Simulation summary

F/Si(111) at +2% strain by LDA => ΔE_graft -0.854 eV per site, E_vac − E_VBM 6.51 eV